Computed values

According to r2SCAN, Mn3Al18C11 (space group P2/c) (remark: the magnetic order is undecided) has a magnetic moment per atom of 0.28 μB per atom.
At the isotropic Eliashberg theory in r²SCAN level, Sc6N5 (space group C2/m) shows an isotropic Eliashberg Tc of 0.0 K.
According to an optimally tuned hybrid (PBE-based), Ca10 F16 Se3 (space group Pmm2) has an optimally tuned short-range exact-exchange fraction of 32.7 % and a Wannier spread Ω of the orbital used for tuning of 2.65 Å².
At the HSE06+D3 level, Te4O9 (space group R-3) shows a calculated direct band gap of 3.89 eV, a calculated fundamental gap including spin–orbit effects of 3.71 eV, a mass per unit volume of 6.08 g/cm3 and an E_compound − E_competing phases of -7 meV/atom. In experiments on it, the density is 5.9 g/cm³ (single crystal).
At the HSE06 level, Bi2 F4 Te1 (space group R-3m) shows a calculated direct band gap of 2.31 eV.
At the Eliashberg theory (on r²SCAN's linear response, with PBEsol's spin-orbit correction) level, Hf1 N2 Y1 (space group Pmmn) (spin-orbit: if heavy) shows an isotropic Eliashberg Tc of 2.8 K, an anisotropic Eliashberg Tc (r2SCAN, with any spin-orbit correction) of 3.1 K, an electron-phonon coupling constant of 0.53, a r2SCAN logarithmically averaged phonon energy ħω_log, with the spin-orbit coupling correction if any of 29.8 meV, a Sommerfeld constant from r2SCAN with any spin-orbit coupling correction included of 3.09 mJ/(mol K²) and an intrinsic London penetration depth from r²SCAN, with any correction for spin-orbit coupling of 40 nm.
According to r2SCAN, Cu3 Ni1 Ti1 (space group Cm) has an atomic volume of 12.0 Å^3/atom.
According to r²SCAN+U, Ba4 Fe1 O12 Os2 Sr1 (space group P4) has a magnetic moment per atom of 0.20 μB per atom.
At the linear response in r²SCAN level, Tc9Ni (space group Amm2) (spin-orbit: if heavy) shows an electron-phonon coupling constant of 1.02.
At the r²SCAN+rVV10 level, the (3-2-12) surface of F2 O3 Sn4 (space group R3) shows a γ_surf of 0.25 J m⁻².
According to HSE06, TiO2(H) has a calculated direct band gap of 4.25 eV. Measurements on TiO2 (anatase, I41/amd) find a smallest direct gap of 3.5 eV.
At the Boltzmann equation in r²SCAN+U level, monoclinic NaNiO2 (temperature: 300) (remark: without scattering by spins) shows a Tr(κph)/3 at 300 K from the phonon Boltzmann equation at the r2SCAN+U level of 17.07 W/(m·K), a lattice thermal conductivity κl along the lowest-conductivity direction, calculated with r²SCAN+U at 300 K of 8.31 W/(m·K) and a κL,max/κL,min (r2SCAN+U, 300 K) of 3.6.
According to r2SCAN, Rb3Na2Hg9 (space group Immm) has an atomic volume of 31.4 Å^3/atom.
According to r²SCAN+rVV10, the (110) surface of half-Heusler HfOsTe has an electron work function of 3.94 eV.
According to r2SCAN, O4 Sc2 Sn1 (space group Pnma) has a calculated Kane parameter Ep for the transition across the lowest direct bandgap of 2.25 eV.
At the PBEsol level, Al5 Cu1 Ti2 (space group Pmmm) shows a magnetic moment per atom of 0.00 μB per atom.
At the r²SCAN+rVV10 level, Ge1 Sc1 Se3 (space group P-31m) shows an atomic volume of 25.0 Å^3/atom.
At the PBEsol level, Ag9 Ba1 (space group C2/m) shows a mass per unit volume of 8.36 g/cm3, an E_compound − E_competing phases of 114 meV/atom and a DOS at the Fermi level of 0.34 per eV per atom.
According to r2SCAN, As2 Sc3 Te1 (space group P63/mmc) has an atomic volume of 22.0 Å^3/atom.
At the r²SCAN+rVV10 level, Ag2 Ge1 Hg1 S1 Te3 (space group Cm) shows a compression modulus of 39 GPa.
At the linear response in r²SCAN level, ordered Ba0.5Ca0.5Ga2 (space group P6/mmm) (spin-orbit: if heavy) shows an electron-phonon coupling constant of 0.46.
According to HSE06, C1 Mg1 N2 (space group I-42d) has a calculated direct band gap of 5.15 eV.
According to HSE06, Al1 O4 Sb1 (space group I41md) has a calculated direct band gap of 3.46 eV.
At the r²SCAN+D4, with independent particles level, N4 Zr5 (space group P-3m1) shows a thin-film extinction coefficient (k) at λ = 193 nm of 1.61 and a film refractive index at 193 nm of 2.17.
At the r²SCAN with the coupling to phonons level, Ca4 Si7 Zn1 (space group C2) shows a Sommerfeld constant from r2SCAN with any spin-orbit coupling correction included of 9.95 mJ/(mol K²).
According to r²SCAN+U, Be4 Cu2 O8 Si1 (space group P42/mcm) has a calculated energy band gap of 1.69 eV.
At the r²SCAN+rVV10 level, Cs3 I6 Na1 Te3 Zr2 (space group P63/mmc) shows a ΔHf of -1.36 eV per atom.
According to r²SCAN+U, Ge3 Mg1 Mn1 O8 (space group P63mc) has a magnetic moment per atom of 0.00 μB per atom.
At the HSE06 level, NdLuSc2O6 (space group Ibca) shows a HSE06 BTE lattice thermal conductivity κL in the best-conducting direction at 300 K of 3.26 W/(m·K).
According to r²SCAN+rVV10, As4 Cd1 Ga2 Sn1 (space group I-42m) has a magnetic moment per atom of 0.00 μB per atom.
According to r²SCAN+rVV10, the (001) surface of Si3B4O12 (space group P1) (remark: may be polar) has a γ_surf of 2.84 J m⁻².
According to r²SCAN+U, Cu2 O5 Pd3 (space group Cccm) has a magnetic moment per atom of 0.00 μB per atom.